Calculated properties

Cr1 Rh2 Te4 (C2/m), (110) slab, thickness t = 3.8 Å | r2SCAN | magnetic moment: 0.54 μB/atom
Ba2 La1 O6 Rh1 (Fm$\bar{3}$m), point defect $\mathrm{N_{O}}$, 1 out of 18 | r2SCAN | ΔE$_{sub}$: 4.04 eV
Au3 Bi1 In3 Sb2 (P3m1) | PBEsol (remark: doubtful) | mean density of states in a window of roughly ±0.4 eV centred on E$_F$: 0.431 states/eV per atom
Pd2 Pt1 Ru3 Si3 (Pm), neutral point defect $\mathrm{Va_{Ru}}$ (next to 3 Pd, 2 Pt, 3 Ru and 5 Si), pure-element reservoirs, 36-atom supercell | rev-vdW-DF2 (remark: doubtful: it includes the strain energy of another functional's geometry) | formation energy: 0.54 eV
La8 P3 Sb1 Te4 (R$\bar{3}$m), neutral point defect $\mathrm{Sb_{Te}}$ (site 2 of 2), pure-element reservoirs, 32-atom supercell | r2SCAN | formation energy: 0.93 eV
Ga4 N6 Sc1 Y1 (C2/m) | BEEF-vdW (remark: doubtful) | harmonic mean of the directional hole effective masses: 0.423 m0
Ca1 Ni1 O8 Sc4 (R3m), neutral point defect $\mathrm{Va_{Ni}}$, 56-atom host supercell | r2SCAN | total spin magnetic moment of the cell: 4 μB | largest atomic spin magnetic moment: 1.660 μB
Ga2 Mg2 S5 (P$\bar{3}$m1), 2D form, layer count 2 | HISS | E$_{vac}$ − E$_{CBM}$: 3.47 eV
Bi2 Sb4 Se4 Te5 (Cm), 2D form, layer count 2 | PET-OMAD-S+D3(BJ) (machine-learned potential) | energy of cleavage: 0.74 J/m²
Ti1 Zn4 Zr5 (P4/mmm), neutral point defect $\mathrm{Va_{Ti}}$, 40-atom host supercell | HSE06 | mean density of states in a window of roughly ±0.4 eV centred on E$_F$: 0.544 states/eV per atom
La6In2Sb (P-62m), (10-10) surface, 15.1 Å film | r2SCAN | workfunction: 2.87 eV
C1 F2 Y2, (11$\bar{2}$0)-oriented film, slab thickness of about 7 Å, indexed in the ordered cell, Y atoms nearest the surface replaced with Bi | r2SCAN | E$_{vac}$ − E$_{CBM}$: 2.75 eV
Hf1 S2 Se2 Ti1 (P2/m) | r²SCAN+D3(BJ) | average volume per atom: 22.1 Å³ per atom
Fe2IrRh6 (C2/m), (100) surface, 12.4 Å film | HSE06 | magnetic moment: 1.11 μB/atom
Cu1 Ge1 Sc1 (P$\bar{6}$2m), (10$\bar{1}$0) slab, thickness t = 16.7 Å | vdW-DF (remark: doubtful: it includes the strain energy of another functional's geometry) | surface formation energy: 1.62 J/m²
strontium tungstate (SrWO$_4$) (C2/c) | RS-DDH | calculated largest energy gap near the Fermi level: 7.376 eV | calculated ε(lowest unoccupied) − ε(highest occupied): 7.376 eV
aluminum thiophosphate (AlPS$_4$) (C2/m), 2D form, layer count 2 | HSE06+D3 | average nearest-neighbor distance: 2.088 angstrom | vertical distance between the top and bottom atoms: 10.05 angstrom | mean interlayer spacing ⟨d⟩: 6.381 angstrom
Nb3 Ni1 (Pm$\bar{3}$n), point defect $\mathrm{Cu_{Ni}}$, 1 out of 8 | MACE-MPA-0 (machine-learned potential) | ΔE$_{sub}$: 0.56 eV
Cu1 Ni3 Ti2 (P$\bar{3}$m1), (11$\bar{2}$0) slab, thickness t = 8.3 Å | optB86b-vdW | mean density of states in a window of roughly ±0.2 eV centred on E$_F$: 0.929 states/eV per atom
Ge4 Sn1 Te5 (Cm), (010) slab, thickness t = 6.3 Å | HSE06@PBE | calculated min. direct gap: 0.749 eV
lithium indium tungstate (LiInW$_2$O$_8$) (C2/c), point defect $\mathrm{Na_{Li}}$, 1 out of 4 | vdW-DF2 | calculated largest energy gap near the Fermi level: 3.249 eV | calculated ε(lowest unoccupied) − ε(highest occupied): 3.249 eV
Nb5 W4 (I4/mmm), (100) slab, thickness t = 9.7 Å | PBEsol | surface formation energy: 3.92 J/m²
Pb2 Pt1 (I4/mcm), (100) slab, thickness t = 10.5 Å | HISS+SOC | mean density of states in a window of roughly ±0.2 eV centred on E$_F$: 0.463 states/eV per atom
TaAs2 (C2/m), (010) surface, 10.1 Å film | PBEsol | workfunction: 4.62 eV
L10 CoNi (P4/mmm), neutral Co vacancy, 32-atom cell, Co-rich | PBEsol | formation energy: 1.71 eV
Cu1 In1 (I4/m), (100) slab, thickness t = 14.1 Å | HSE06 | workfunction: 4.12 eV
Al1 Nb1 Rh2, (110)-oriented film, ~8 Å thick, outermost Al replaced by Cd | BEEF-vdW (remark: doubtful) | mean density of states in a window of roughly ±0.2 eV centred on E$_F$: 0.720 states/eV per atom
Ge1 Hf1 Ti1 (P$\bar{6}$2m), (10$\bar{1}$0) slab, thickness t = 12.1 Å | PBEsol | mean density of states in a window of roughly ±0.2 eV centred on E$_F$: 0.930 states/eV per atom
Al2 Hf1 V1 (P4/mmm), neutral point defect $\mathrm{C_{i}}$, 32-atom host supercell | LAK | mean density of states in a window of roughly ±0.4 eV centred on E$_F$: 0.615 states/eV per atom
Au1 Pt2 Sc3 (P4/mmm), point defect $\mathrm{Cu_{Pt}}$, 1 out of 8 | r2SCAN | ΔE$_{sub}$: 1.84 eV
As1 I6 Mn1 Tl1 (P312), (11$\bar{2}$0) slab, thickness t = 14.6 Å | PBEsol | surface formation energy: 0.13 J/m²
Ir1 Pt8 (I4/mmm) | MACE-MPA-0 (machine-learned potential) | heat of formation: 0.03 eV per atom